First-principles data

| formula | space group | method | result |
|---|---|---|---|
| PbUTe2O8 | P21/c | r²SCAN+rVV10 | shear modulus 30 GPa; Young's modulus 73 GPa |
| ilmenite NaSbO3 | R-3 | an optimally tuned hybrid (PBE-based, with a spin-orbit correction) | computed excess of the least direct gap over the band gap, by the optimally tuned hybrid 0.14 eV |
| ScMg₃Cu₄ | Im3̄m, cubic | DFT (r2SCAN) | volume 15.8 Å³ per atom |
| YCdPb | P63mc | DFT (r2SCAN) | volume 26.1 Å³ per atom |